Crystal	System	Functional	d(Si–Sn) at the TS (bond formed) [Å]	d(H–Ge) at the TS (bond formed) [Å]	TS bond length of the Si–H bond that is cleaved [Å]	Lower bound on the imaginary vibrational wavenumber of the transition state [1/cm]
clean (001) surface of germanium with 2×1 periodicity	reaction SiH4(g) → SiH3* + H* (dissociative adsorption; SiH3 goes to the Sn atom and H to the Ge atom) at neighbouring atoms of two dimers in one row (bare Ge and bare Sn), 2.56 nm² slab cell	r2SCAN+rVV10	2.98	1.77	1.74	347